Relaxed structures from a DFT study of a Si dangling bond (backed by three Si) near the interface of HfO2 on Si(001)

They can include metastable forms and reference structures, such as a clean host or a free molecule. Learned potentials proposed many of the starting structures, and made any amorphous part.

A reaction's end (H4Hf39O90Si104), relaxed in r2SCAN:
237
Lattice="10.8885 0 0 0 10.8885 0 -0.3885 -0.5417 31.6355" pbc="T T T"
O 1.261 9.283 0.146
O 1.157 4.08 0.23
Si 7.36 3.053 0.358
Si 7.578 8.308 0.36
Si 0.129 10.45 0.398
Si 5.308 10.646 0.443
Si 2.395 3.031 0.516
Si 10.83 5.109 0.65
Si 5.785 4.883 0.672
Si 2.336 8.167 0.68
Si 1.213 1.273 1.662
Si 9.271 9.438 1.652
Si 6.509 1.343 1.754
Si 9.158 3.912 1.759
Si 3.938 4.068 1.918
Si 6.642 6.712 1.859
Si 3.869 9.443 1.878
Si 1.094 6.682 1.958
Si 7.954 -0.042 3.052
Si 10.646 2.577 3.06
Si 2.511 -0.026 3.169
Si 5.185 2.601 3.24
Si 8.022 5.384 3.218
Si 5.246 8.064 3.199
Si 10.578 8.108 3.166
Si 2.547 5.395 3.263
Si 9.315 1.263 4.49
Si 1.125 3.967 4.484
Si 6.594 4.011 4.528
Si 1.111 9.476 4.494
Si 6.625 9.479 4.483
Si 3.842 1.278 4.605
Si 9.331 6.74 4.599
Si 3.878 6.758 4.607
Si 5.258 -0.083 5.892
Si 10.658 -0.072 5.889
Si 7.973 2.646 5.87
Si 2.476 2.656 5.915
Si 5.244 5.367 5.922
Si 10.717 5.361 5.894
Si 2.484 8.13 5.897
Si 7.951 8.123 5.897
Si 9.334 4.012 7.238
Si 1.126 1.292 7.262
Si 6.612 1.291 7.26
Si 3.863 4.014 7.279
Si 1.168 6.733 7.278
Si 6.602 6.758 7.259
Si 3.878 9.464 7.251
Si 9.315 9.461 7.278
Si 2.522 -0.054 8.597
Si 7.963 -0.063 8.649
Si 5.246 2.652 8.629
Si 10.682 2.669 8.624
Si 7.987 5.396 8.588
Si 5.228 8.1 8.62
Si 10.683 8.097 8.634
Si 2.53 5.386 8.661
Si 3.862 1.291 9.988
Si 9.337 1.318 9.993
Si 1.154 4.013 10.014
Si 6.63 4.052 9.952
Si 3.909 6.745 10.018
Si 9.329 6.725 10.001
Si 1.187 9.47 9.967
Si 6.575 9.459 9.999
Si 10.738 -0.034 11.322
Si 7.995 2.724 11.327
Si 7.926 8.063 11.343
Si 5.207 -0.062 11.364
Si 2.524 2.651 11.377
Si 5.285 5.371 11.362
Si 10.702 5.385 11.387
Si 2.543 8.126 11.35
Si 6.565 1.403 12.616
Si 9.336 9.469 12.574
Si 3.919 4.008 12.714
Si 1.224 6.747 12.713
Si 1.178 1.3 12.781
Si 9.348 4.036 12.78
Si 6.607 6.705 12.793
Si 3.866 9.462 12.778
Si 7.977 0.025 13.802
Si 10.678 8.131 13.95
Si 5.259 2.677 14.127
Si 2.635 5.395 14.087
Si 5.21 8.066 14.135
Si 2.532 -0.048 14.187
Si -0.136 2.708 14.159
Si 7.986 5.353 14.196
Si 6.676 9.576 15.152
Si 9.234 1.301 15.297
Si 9.461 6.75 15.408
Si 1.11 9.402 15.427
Si 1.305 4.075 15.515
Si 3.955 1.286 15.566
Si 6.586 4.009 15.602
Si 3.915 6.706 15.635
Si 8.117 8.335 16.435
Si 10.326 10.592 16.565
Si 0.332 5.852 16.717
Si 1.979 7.604 16.659
Si 5.554 -0.026 16.752
Si 7.68 2.281 16.78
Si 2.913 2.955 16.893
Si 5.144 5.196 17.111
O 9.177 9.48 17.211
O 6.637 1.097 17.332
O 6.988 7.643 17.34
O 4.034 4.007 17.585
O 10.594 0.42 18.03
H 8.383 2.828 17.968
O 5.015 9.887 17.98
H 2.168 8.033 18.064
O -0.018 5.412 18.234
O 2.349 2.325 18.294
O 5.733 5.754 18.542
Hf 5.984 8.005 19.035
Hf 9.229 10.239 19.322
O 7.722 8.987 19.416
Hf 0.999 1.405 19.469
O 3.923 7.911 19.597
O 1.688 10.308 19.561
Hf 3.696 10.02 19.723
O 10.582 2.849 19.8
O 8.09 0.913 19.899
O 4.336 1.087 19.936
O 8.59 6.16 19.867
Hf 10.129 4.871 19.985
O 5.981 3.03 20.051
Hf 3.943 3.193 20.204
O 10.121 8.76 20.328
O 2.496 4.588 20.491
Hf 6.842 4.97 20.46
O 5.506 9.762 20.646
O 8.515 3.789 20.669
O 10.494 0.391 20.797
Hf 6.251 0.937 20.782
O 6.525 7.136 20.754
O 2.092 1.996 21.078
O 4.831 5.083 21.074
Hf 3.36 6.648 21.155
Hf 8.388 7.863 21.185
Hf 9.226 2.025 21.395
Hf 0.876 9.606 21.494
O 0.366 5.3 21.562
O 1.542 7.671 21.587
O 2.97 10.096 21.656
O 7.666 9.901 21.894
O 7.324 1.966 22.206
O 4.048 2.914 22.247
Hf 1.684 3.835 22.293
O 9.168 6.376 22.438
O 4.446 7.695 22.354
O 6.923 4.945 22.519
O -0.208 2.855 22.571
O 5.259 0.509 22.664
Hf 3.208 0.898 22.765
Hf 5.727 9.148 22.77
O 3.047 5.468 22.95
O 10.232 8.765 22.885
Hf 0.194 6.795 23.013
Hf 5.023 4.565 23.232
O 1.104 -0.193 23.272
O 7.439 7.977 23.26
O 9.248 0.798 23.416
O 2.056 2.304 23.708
Hf 8.653 9.781 23.729
Hf 7.876 6.024 24.034
Hf 0.226 1.525 24.108
Hf 6.801 1.502 24.108
O 0.89 5.072 24.097
O 1.673 7.771 24.348
O 5.929 3.243 24.44
O 6.731 10.385 24.418
O 3.34 -0.194 24.523
O 5.783 6.014 24.528
O 5.015 8.647 24.773
O 9.977 6.684 24.864
Hf 2.633 6.038 24.977
O 3.712 4.316 25.114
O 8.595 4.437 25.26
Hf 1.688 9.621 25.273
O 0.236 2.902 25.58
O 5.215 1.33 25.678
O 8.878 9.65 25.73
O 0.772 0.454 25.807
O 8.037 1.556 25.777
Hf 10.566 4.865 25.81
O 7.71 7.075 25.852
Hf 4.781 10.298 25.967
Hf 5.738 7.299 26.086
Hf 4.498 3.051 26.38
O 3.716 6.921 26.463
O 1.461 5.741 26.61
Hf 9.463 7.817 26.587
O 0.381 8.769 26.715
O 3.049 9.544 26.814
Hf 7.913 3.244 26.868
O 6.096 4.176 26.951
O 6.256 9.201 27.085
O 2.618 2.689 27.311
Hf 8.058 -0.159 27.372
Hf 0.552 1.858 27.371
O 9.835 3.486 27.474
O 9.943 6.059 27.574
O 9.868 0.554 27.865
O 4.573 0.289 28.027
O 7.199 1.684 28.094
O 6.175 6.725 28.104
Hf 2.525 6.817 28.15
O 8.967 8.949 28.23
O 3.795 5.257 28.489
O 1.485 0.277 28.569
Hf -0.026 9.768 28.71
O 4.807 2.935 28.776
Hf 5.781 4.932 28.919
Hf 3.15 10.011 28.879
O 7.816 4.217 28.982
O 1.633 8.524 29.02
O 0.71 3.041 29.069
Hf 2.685 3.597 29.137
Hf 10.442 4.758 29.066
O 4.239 8.274 29.092
O 6.962 -0.495 29.241
Hf 6.261 8.464 29.206
O 1.444 5.451 29.267
Hf 5.772 1.177 29.392
H 7.871 3.57 29.712
O 7.409 7.299 30.451
O 10.227 10.281 30.515
O 4.381 -0.163 30.615
O 2.821 2.397 30.737
O 5.161 4.926 30.791
O 9.835 5.136 30.883
H 2.625 6.974 31.16
O 5.994 8.922 31.538

A reaction's end (H4Hf39O90Si104), relaxed in r2SCAN:
237
Lattice="10.8885 0 0 0 10.8885 0 -0.3885 -0.5417 31.6355" pbc="T T T"
O 1.289 9.333 0.15
O 1.145 4.145 0.253
Si 7.386 3.065 0.366
Si 0.137 10.481 0.388
Si 5.329 10.735 0.45
Si 2.362 3.078 0.535
Si 7.569 8.393 0.463
Si 10.8 5.167 0.642
Si 2.348 8.202 0.687
Si 5.897 4.914 0.786
Si 1.199 1.314 1.671
Si 9.297 9.492 1.692
Si 6.509 1.406 1.798
Si 9.161 3.957 1.781
Si 3.939 4.135 1.892
Si 3.886 9.492 1.868
Si 1.082 6.733 1.956
Si 6.662 6.783 1.988
Si 7.954 0.009 3.078
Si 10.642 2.618 3.078
Si 2.517 0.016 3.167
Si 10.593 8.152 3.194
Si 5.185 2.676 3.253
Si 8.056 5.419 3.278
Si 2.546 5.452 3.257
Si 5.221 8.13 3.253
Si 9.317 1.307 4.514
Si 1.136 4.009 4.488
Si 1.123 9.524 4.511
Si 6.632 9.53 4.512
Si 3.839 1.333 4.604
Si 6.596 4.06 4.561
Si 3.862 6.8 4.633
Si 9.356 6.79 4.638
Si 5.258 -0.026 5.902
Si 10.663 -0.031 5.905
Si 2.476 2.698 5.926
Si 7.973 2.685 5.893
Si 5.24 5.414 5.943
Si 10.737 5.399 5.915
Si 2.479 8.174 5.922
Si 7.955 8.165 5.92
Si 1.129 1.332 7.275
Si 6.613 1.331 7.28
Si 3.865 4.051 7.293
Si 9.341 4.051 7.252
Si 1.174 6.771 7.304
Si 6.604 6.798 7.277
Si 3.883 9.509 7.261
Si 9.321 9.5 7.296
Si 2.524 -0.017 8.608
Si 5.246 2.689 8.644
Si 10.684 2.704 8.637
Si 7.99 5.431 8.599
Si 5.23 8.141 8.631
Si 7.965 -0.028 8.663
Si 2.535 5.42 8.678
Si 10.682 8.131 8.652
Si 3.863 1.323 10
Si 9.34 1.35 10.004
Si 1.157 4.044 10.026
Si 6.635 4.084 9.962
Si 3.916 6.779 10.029
Si 9.33 6.756 10.015
Si 1.191 9.502 9.978
Si 6.579 9.491 10.012
Si 10.74 -0.006 11.331
Si 7.997 2.752 11.335
Si 5.208 -0.033 11.372
Si 2.524 2.679 11.388
Si 5.289 5.401 11.371
Si 10.703 5.412 11.397
Si 7.925 8.09 11.355
Si 2.545 8.154 11.358
Si 6.567 1.428 12.621
Si 9.34 9.494 12.581
Si 3.922 4.034 12.72
Si 1.228 6.77 12.719
Si 1.179 1.324 12.789
Si 9.35 4.059 12.787
Si 6.61 6.729 12.803
Si 3.869 9.486 12.784
Si 7.978 0.049 13.806
Si 10.679 8.148 13.954
Si 5.26 2.696 14.129
Si 2.637 5.416 14.093
Si 5.21 8.087 14.14
Si 2.533 -0.028 14.188
Si -0.138 2.729 14.167
Si 7.987 5.372 14.202
Si 6.68 9.594 15.15
Si 9.234 1.32 15.304
Si 9.466 6.763 15.411
Si 1.114 9.418 15.424
Si 1.308 4.091 15.518
Si 3.957 1.3 15.565
Si 6.589 4.021 15.603
Si 3.918 6.724 15.64
Si 8.117 8.345 16.43
Si 10.329 10.603 16.558
Si 0.339 5.866 16.722
Si 1.981 7.622 16.662
Si 5.552 -0.017 16.75
Si 7.676 2.293 16.789
Si 2.914 2.963 16.893
Si 5.146 5.204 17.105
O 9.183 9.486 17.201
O 6.629 1.109 17.334
O 6.984 7.65 17.327
O 4.033 4.019 17.575
O 10.604 0.42 18.024
H 8.374 2.842 17.978
O 5.011 9.885 17.966
H 2.165 8.057 18.065
O -0.005 5.417 18.236
O 2.36 2.324 18.294
O 5.744 5.753 18.532
Hf 5.988 7.999 19.033
Hf 9.247 10.219 19.312
O 7.736 8.972 19.407
Hf 1.011 1.391 19.465
O 1.688 10.289 19.55
O 3.923 7.885 19.588
Hf 3.692 9.995 19.709
O 10.594 2.837 19.791
O 8.103 0.891 19.873
O 4.34 1.06 19.926
O 8.596 6.146 19.853
O 5.988 3.008 20.023
Hf 10.136 4.859 19.981
Hf 3.952 3.166 20.202
O 10.132 8.737 20.323
Hf 6.846 4.955 20.433
O 2.5 4.559 20.494
O 5.512 9.73 20.622
O 8.521 3.773 20.651
O 6.531 7.123 20.742
O 10.503 0.374 20.788
Hf 6.262 0.904 20.754
O 2.104 1.969 21.073
O 4.837 5.053 21.056
Hf 3.367 6.617 21.152
Hf 8.395 7.843 21.176
Hf 9.233 2.008 21.376
Hf 0.881 9.58 21.488
O 0.371 5.279 21.559
O 1.55 7.647 21.595
O 2.976 10.069 21.642
O 7.66 9.884 21.89
O 7.333 1.936 22.163
O 4.073 2.875 22.241
Hf 1.688 3.811 22.292
O 4.448 7.673 22.34
O 9.174 6.36 22.426
O 6.931 4.961 22.484
O 5.273 0.473 22.64
O -0.205 2.825 22.564
Hf 3.221 0.869 22.751
Hf 5.725 9.125 22.756
O 3.073 5.426 22.95
O 10.231 8.745 22.883
Hf 0.198 6.771 23.016
Hf 5.058 4.516 23.222
O 1.105 -0.231 23.263
O 7.437 7.959 23.253
O 9.235 0.773 23.409
O 2.063 2.264 23.689
Hf 8.65 9.751 23.728
Hf 7.869 6.009 24.016
Hf 0.233 1.483 24.094
Hf 6.819 1.475 24.069
O 0.904 5.044 24.076
O 6.077 3.252 24.372
O 1.688 7.723 24.368
O 6.701 10.345 24.43
O 3.331 -0.243 24.501
O 5.747 5.992 24.516
O 4.983 8.607 24.767
O 9.971 6.658 24.85
Hf 2.664 5.982 24.971
O 3.708 4.21 25.112
O 8.593 4.418 25.207
Hf 1.695 9.579 25.281
O 5.148 1.348 25.568
O 0.286 2.863 25.553
O 8.88 9.61 25.723
O 0.752 0.401 25.8
O 8.02 1.49 25.764
Hf 10.563 4.812 25.78
O 7.682 7.038 25.846
Hf 4.805 10.291 25.922
Hf 5.706 7.272 26.082
Hf 4.377 2.952 26.436
O 3.71 6.822 26.518
O 1.462 5.662 26.572
Hf 9.44 7.771 26.582
O 0.377 8.711 26.738
Hf 7.842 3.262 26.801
O 3.083 9.518 26.803
O 5.957 4.153 26.867
O 6.253 9.2 27.066
Hf 8.038 -0.152 27.335
Hf 0.493 1.819 27.369
O 2.534 2.691 27.37
O 9.792 3.371 27.359
O 9.928 5.989 27.511
O 9.85 0.485 27.866
O 4.545 0.368 27.976
O 7.142 1.695 28.029
O 6.15 6.72 28.103
Hf 2.396 6.698 28.158
O 8.93 8.88 28.239
O 1.462 0.235 28.564
O 7.848 4.345 28.702
Hf -0.026 9.712 28.702
O 4.78 2.982 28.832
Hf 5.902 4.852 28.78
O 3.72 5.304 28.765
Hf 3.175 10.006 28.843
Hf 10.12 4.63 29.023
O 1.682 8.487 29.014
O 0.546 2.985 29.092
O 6.962 -0.467 29.216
Hf 2.511 3.634 29.174
O 1.229 5.382 29.186
O 4.373 8.418 29.201
Hf 6.334 8.477 29.181
Hf 5.758 1.21 29.375
O 10.204 10.25 30.504
O 4.405 -0.061 30.632
O 7.273 7.215 30.586
O 2.76 2.437 30.746
O 5.564 5.169 30.865
O 9.764 5.157 30.891
H 6.174 5.96 30.945
H 2.621 6.984 31.169
O 6.075 9.048 31.603

A reaction's end (H4Hf39O90Si104), relaxed in r2SCAN:
237
Lattice="10.8885 0 0 0 10.8885 0 -0.3885 -0.5417 31.6355" pbc="T T T"
O 1.275 9.29 0.129
O 1.188 4.112 0.247
Si 7.389 3.025 0.369
Si 7.602 8.323 0.373
Si 0.133 10.447 0.397
Si 2.395 3.032 0.547
Si 5.333 10.655 0.471
Si 5.836 4.877 0.669
Si 10.832 5.116 0.655
Si 2.339 8.164 0.669
Si 1.213 1.27 1.669
Si 9.289 9.441 1.672
Si 6.529 1.345 1.79
Si 9.176 3.904 1.771
Si 3.967 4.074 1.912
Si 6.663 6.717 1.865
Si 3.879 9.434 1.871
Si 1.101 6.688 1.962
Si 7.971 -0.044 3.073
Si 10.656 2.574 3.075
Si 2.525 -0.028 3.167
Si 8.042 5.386 3.224
Si 5.258 8.063 3.202
Si 10.595 8.111 3.18
Si 5.198 2.61 3.255
Si 2.565 5.398 3.257
Si 9.328 1.264 4.507
Si 1.143 3.971 4.485
Si 6.609 4.019 4.537
Si 1.127 9.481 4.503
Si 6.636 9.476 4.492
Si 3.852 1.28 4.607
Si 9.346 6.741 4.607
Si 3.889 6.76 4.609
Si 5.269 -0.079 5.895
Si 10.674 -0.07 5.9
Si 2.487 2.658 5.918
Si 7.985 2.652 5.879
Si 5.256 5.373 5.927
Si 10.734 5.363 5.898
Si 2.498 8.133 5.901
Si 7.963 8.123 5.904
Si 9.348 4.017 7.243
Si 1.138 1.298 7.269
Si 6.622 1.295 7.264
Si 3.875 4.017 7.282
Si 1.181 6.737 7.282
Si 6.613 6.761 7.266
Si 3.89 9.469 7.255
Si 9.326 9.463 7.284
Si 2.534 -0.049 8.601
Si 5.257 2.656 8.632
Si 10.693 2.675 8.629
Si 7.999 5.4 8.592
Si 5.239 8.106 8.624
Si 10.694 8.1 8.638
Si 7.974 -0.058 8.651
Si 2.542 5.39 8.664
Si 3.872 1.296 9.991
Si 9.346 1.324 9.996
Si 1.165 4.02 10.017
Si 6.641 4.056 9.954
Si 9.339 6.73 10.004
Si 3.919 6.75 10.021
Si 1.197 9.476 9.97
Si 6.586 9.465 10.002
Si 10.748 -0.027 11.323
Si 8.005 2.729 11.329
Si 7.936 8.069 11.344
Si 5.217 -0.056 11.365
Si 2.533 2.657 11.379
Si 5.296 5.377 11.363
Si 10.712 5.391 11.39
Si 2.553 8.132 11.352
Si 6.573 1.409 12.617
Si 9.344 9.477 12.574
Si 3.927 4.014 12.714
Si 1.232 6.754 12.715
Si 1.187 1.307 12.781
Si 9.356 4.042 12.781
Si 6.617 6.712 12.793
Si 3.875 9.469 12.779
Si 7.984 0.032 13.803
Si 10.685 8.14 13.949
Si 5.266 2.683 14.126
Si 2.643 5.401 14.086
Si 5.22 8.073 14.134
Si 2.541 -0.04 14.185
Si -0.128 2.715 14.159
Si 7.994 5.36 14.196
Si 6.682 9.583 15.153
Si 9.24 1.309 15.296
Si 9.468 6.76 15.406
Si 1.118 9.413 15.424
Si 1.311 4.082 15.514
Si 3.96 1.294 15.566
Si 6.592 4.015 15.6
Si 3.923 6.714 15.631
Si 8.127 8.346 16.435
Si 10.336 10.603 16.563
Si 0.344 5.866 16.707
Si 1.989 7.616 16.654
Si 5.558 -0.018 16.752
Si 7.685 2.289 16.778
Si 2.918 2.962 16.893
Si 5.148 5.203 17.104
O 9.188 9.489 17.212
O 6.641 1.105 17.332
O 7.002 7.658 17.349
O 4.037 4.016 17.584
O 10.602 0.434 18.028
H 8.388 2.84 17.964
O 5.018 9.897 17.983
H 2.174 8.044 18.06
O -0.003 5.436 18.229
O 2.356 2.331 18.297
O 5.739 5.766 18.532
Hf 5.981 8.027 19.03
Hf 9.236 10.252 19.315
O 7.716 9.017 19.424
Hf 1.002 1.418 19.471
O 3.918 7.915 19.595
O 1.679 10.316 19.566
Hf 3.688 10.024 19.725
O 10.587 2.869 19.79
O 8.095 0.927 19.878
O 4.339 1.088 19.941
O 8.597 6.189 19.861
O 5.983 3.038 20.037
Hf 10.134 4.898 19.971
Hf 3.95 3.195 20.202
O 10.117 8.774 20.331
Hf 6.834 4.991 20.43
O 2.493 4.588 20.493
O 8.514 3.811 20.633
O 6.522 7.154 20.742
O 5.497 9.762 20.652
O 10.485 0.409 20.808
Hf 6.261 0.927 20.773
O 2.097 2 21.076
O 4.83 5.086 21.058
Hf 3.358 6.643 21.152
Hf 8.383 7.879 21.181
Hf 9.217 2.062 21.364
Hf 0.87 9.613 21.493
O 0.358 5.304 21.561
O 1.536 7.678 21.591
O 2.965 10.107 21.656
O 7.648 9.943 21.918
O 7.336 1.968 22.177
O 4.064 2.911 22.244
Hf 1.682 3.84 22.291
O 4.435 7.698 22.347
O 9.163 6.398 22.431
O 6.928 4.995 22.482
O -0.22 2.842 22.567
O 5.276 0.526 22.665
Hf 3.222 0.911 22.758
Hf 5.702 9.151 22.78
O 3.066 5.453 22.946
O 10.206 8.782 22.892
Hf 0.189 6.801 23.015
Hf 5.057 4.546 23.229
O 1.075 -0.206 23.275
O 7.419 7.992 23.258
O 9.16 0.846 23.562
O 2.057 2.297 23.692
Hf 8.631 9.784 23.745
Hf 7.86 6.043 24.018
Hf 0.226 1.515 24.104
Hf 6.808 1.504 24.088
O 0.899 5.072 24.072
O 6.097 3.289 24.369
O 1.672 7.754 24.353
O 3.33 -0.235 24.481
O 5.755 6.019 24.522
O 6.671 10.379 24.46
O 4.978 8.625 24.773
O 9.97 6.682 24.852
Hf 2.665 6.022 24.96
O 3.717 4.261 25.117
O 8.599 4.447 25.223
Hf 1.682 9.61 25.265
O 5.072 1.402 25.578
O 0.279 2.89 25.556
O 8.848 9.636 25.741
O 0.759 0.439 25.807
Hf -0.303 4.845 25.79
O 7.686 7.057 25.854
Hf 4.809 10.322 25.912
O 7.806 1.507 25.973
Hf 5.707 7.292 26.106
Hf 4.357 3.012 26.477
O 3.697 6.88 26.493
O 1.47 5.692 26.568
Hf 9.449 7.789 26.582
O 0.363 8.756 26.711
Hf 7.844 3.381 26.819
O 3.076 9.552 26.784
O 5.967 4.152 26.929
O 6.244 9.203 27.069
Hf 8.046 -0.184 27.372
Hf 0.497 1.846 27.383
O 2.514 2.703 27.397
O 9.815 3.415 27.372
O 9.954 6.031 27.517
O 9.851 0.506 27.874
O 4.577 0.345 27.992
O 6.119 6.731 28.114
Hf 2.434 6.696 28.154
O 8.935 8.913 28.235
O 7.414 1.827 28.392
O 1.462 0.245 28.571
O 3.728 5.229 28.608
O 7.885 4.408 28.717
Hf -0.028 9.731 28.716
O 4.81 2.907 28.8
Hf 3.149 9.972 28.807
Hf 5.895 4.889 28.922
Hf 10.144 4.674 29.038
O 1.656 8.49 28.987
O 0.545 3 29.119
O 6.904 -0.436 29.19
H 7.947 2.053 29.177
Hf 2.514 3.631 29.211
O 1.266 5.395 29.204
O 4.31 8.37 29.184
Hf 6.303 8.463 29.204
Hf 5.626 1.166 29.494
O 7.451 7.323 30.466
O 10.207 10.259 30.514
O 4.39 -0.097 30.658
O 2.793 2.386 30.748
O 5.276 4.93 30.793
O 9.799 5.138 30.914
H 2.614 6.958 31.145
O 6.037 8.96 31.547

A reaction's end (H4Hf39O90Si104), relaxed in HSE06:
237
Lattice="10.8885 0 0 0 10.8885 0 -0.3885 -0.5417 31.6355" pbc="T T T"
O 1.257 9.286 0.176
O 1.147 4.072 0.261
Si 7.35 3.056 0.384
Si 7.573 8.318 0.38
Si 0.128 10.455 0.409
Si 2.388 3.033 0.537
Si 5.307 10.649 0.456
Si 5.781 4.884 0.69
Si 10.825 5.108 0.662
Si 2.328 8.171 0.711
Si 1.206 1.276 1.679
Si 9.267 9.446 1.666
Si 6.502 1.346 1.775
Si 9.15 3.917 1.772
Si 3.933 4.071 1.934
Si 6.635 6.717 1.872
Si 3.865 9.45 1.896
Si 1.084 6.682 1.977
Si 7.949 -0.038 3.065
Si 10.638 2.581 3.07
Si 2.505 -0.021 3.183
Si 8.014 5.388 3.227
Si 5.239 8.067 3.212
Si 10.568 8.111 3.177
Si 5.176 2.603 3.253
Si 2.542 5.397 3.276
Si 9.309 1.268 4.499
Si 1.118 3.969 4.491
Si 6.587 4.013 4.534
Si 1.104 9.477 4.501
Si 6.62 9.481 4.491
Si 3.835 1.281 4.617
Si 9.323 6.743 4.608
Si 3.871 6.762 4.616
Si 5.252 -0.082 5.897
Si 10.651 -0.07 5.893
Si 7.965 2.649 5.874
Si 2.467 2.659 5.921
Si 5.237 5.368 5.925
Si 10.711 5.363 5.897
Si 2.476 8.132 5.901
Si 7.943 8.125 5.903
Si 9.326 4.014 7.238
Si 1.119 1.293 7.263
Si 6.605 1.292 7.261
Si 3.856 4.016 7.281
Si 1.161 6.734 7.279
Si 6.594 6.758 7.26
Si 3.871 9.465 7.252
Si 9.308 9.463 7.28
Si 2.514 -0.054 8.594
Si 7.955 -0.061 8.646
Si 5.238 2.652 8.626
Si 10.674 2.67 8.62
Si 7.979 5.396 8.584
Si 5.219 8.101 8.617
Si 10.675 8.098 8.632
Si 2.522 5.387 8.659
Si 6.623 4.052 9.945
Si 3.855 1.29 9.981
Si 9.329 1.319 9.988
Si 1.146 4.013 10.007
Si 3.901 6.745 10.013
Si 9.321 6.724 9.994
Si 1.179 9.471 9.961
Si 6.567 9.459 9.993
Si 10.73 -0.034 11.313
Si 7.988 2.725 11.317
Si 2.535 8.127 11.34
Si 7.917 8.062 11.33
Si 5.199 -0.062 11.355
Si 2.514 2.648 11.365
Si 5.277 5.37 11.352
Si 10.694 5.385 11.377
Si 6.558 1.402 12.602
Si 9.326 9.467 12.56
Si 3.909 4.004 12.696
Si 1.216 6.746 12.699
Si 1.17 1.298 12.768
Si 9.34 4.035 12.768
Si 6.6 6.705 12.778
Si 3.857 9.461 12.767
Si 7.968 0.022 13.786
Si 10.668 8.128 13.933
Si -0.144 2.706 14.142
Si 5.25 2.676 14.106
Si 2.625 5.391 14.065
Si 5.202 8.063 14.117
Si 2.523 -0.05 14.171
Si 7.977 5.355 14.179
Si 6.665 9.573 15.137
Si 9.229 1.295 15.277
Si 9.453 6.752 15.39
Si 1.098 9.398 15.406
Si 3.948 1.286 15.541
Si 1.296 4.075 15.492
Si 6.574 4.011 15.576
Si 3.906 6.696 15.605
Si 8.112 8.34 16.42
Si 1.971 7.594 16.626
Si 10.318 10.588 16.554
Si 5.543 -0.024 16.734
Si 7.669 2.281 16.743
Si 0.321 5.847 16.695
Si 2.905 2.953 16.866
Si 5.132 5.194 17.09
O 9.17 9.481 17.199
O 6.627 1.102 17.294
O 6.986 7.659 17.332
O 4.023 4.006 17.548
H 8.368 2.824 17.933
O 10.594 0.406 18.02
H 2.181 8.02 18.029
O 5.008 9.904 17.972
O -0.036 5.408 18.21
O 2.332 2.313 18.255
O 5.719 5.756 18.516
Hf 5.986 8.004 19.028
Hf 9.23 10.236 19.316
O 7.728 8.978 19.419
Hf 1.006 1.405 19.456
O 3.927 7.923 19.596
O 1.697 10.315 19.559
Hf 3.705 10.029 19.727
O 10.586 2.846 19.797
O 8.093 0.904 19.906
O 8.598 6.152 19.881
O 4.342 1.096 19.952
Hf 10.135 4.866 19.972
O 5.984 3.031 20.075
Hf 3.951 3.2 20.231
O 10.118 8.767 20.334
O 2.508 4.601 20.5
Hf 6.85 4.967 20.474
O 5.513 9.771 20.647
O 8.525 3.786 20.664
O 6.53 7.125 20.737
O 10.502 0.393 20.782
Hf 6.256 0.937 20.794
O 2.102 2.014 21.064
O 4.838 5.085 21.084
Hf 3.367 6.655 21.16
Hf 8.386 7.86 21.183
Hf 9.235 2.022 21.389
Hf 0.877 9.61 21.491
O 0.363 5.3 21.558
O 1.545 7.675 21.589
O 2.967 10.105 21.652
O 7.665 9.892 21.902
O 7.34 1.954 22.217
O 4.043 2.925 22.26
Hf 1.684 3.842 22.294
O 9.172 6.387 22.449
O 4.455 7.702 22.353
O 6.929 4.945 22.528
O -0.202 2.852 22.568
O 5.259 0.513 22.669
Hf 3.205 0.899 22.766
Hf 5.732 9.153 22.779
O 10.244 8.771 22.89
O 3.052 5.48 22.953
Hf 0.196 6.8 23.013
Hf 5.025 4.577 23.242
O 1.118 -0.184 23.27
O 7.442 7.976 23.26
O 9.271 0.786 23.414
O 2.055 2.307 23.7
Hf 8.656 9.78 23.729
Hf 7.884 6.028 24.044
Hf 0.231 1.528 24.107
Hf 6.789 1.504 24.116
O 0.896 5.08 24.099
O 5.911 3.24 24.448
O 1.672 7.774 24.354
O 6.738 10.388 24.414
O 3.35 -0.199 24.523
O 5.8 6.013 24.539
O 5.032 8.646 24.785
O 9.981 6.68 24.87
Hf 2.631 6.044 24.981
O 3.718 4.331 25.112
O 8.602 4.438 25.277
Hf 1.695 9.627 25.274
O 0.238 2.9 25.585
O 5.215 1.327 25.688
O 8.877 9.644 25.732
O 0.785 0.461 25.802
O 8.03 1.559 25.779
Hf -0.316 4.865 25.817
O 7.719 7.077 25.859
Hf 4.786 10.295 25.975
Hf 5.75 7.297 26.099
Hf 4.506 3.059 26.37
O 3.723 6.922 26.465
O 1.47 5.744 26.615
Hf 9.477 7.818 26.587
O 0.384 8.783 26.714
O 3.055 9.552 26.815
Hf 7.926 3.237 26.884
O 6.106 4.158 26.968
O 6.258 9.191 27.095
O 2.636 2.69 27.316
Hf 8.074 -0.166 27.38
Hf 0.57 1.857 27.371
O 9.851 3.495 27.483
O 9.961 6.062 27.579
O 9.884 0.554 27.864
O 4.591 0.273 28.038
O 7.22 1.671 28.106
O 6.179 6.717 28.12
Hf 2.545 6.811 28.156
O 8.987 8.954 28.228
O 3.809 5.242 28.486
O 1.496 0.274 28.571
Hf -0.013 9.77 28.713
O 4.818 2.922 28.799
Hf 5.786 4.916 28.934
Hf 3.158 10.007 28.879
O 7.818 4.2 28.992
O 1.644 8.522 29.013
O 0.729 3.045 29.063
Hf 2.702 3.589 29.148
Hf 10.469 4.761 29.071
O 4.239 8.268 29.094
Hf 6.261 8.459 29.216
O 6.973 10.381 29.243
O 1.471 5.446 29.275
Hf 5.79 1.166 29.399
H 7.879 3.555 29.718
O 7.406 7.313 30.473
O 10.245 10.278 30.523
O 4.392 -0.166 30.623
O 2.81 2.404 30.76
O 5.163 4.914 30.804
O 9.854 5.127 30.885
H 2.614 6.979 31.191
O 5.991 8.926 31.559
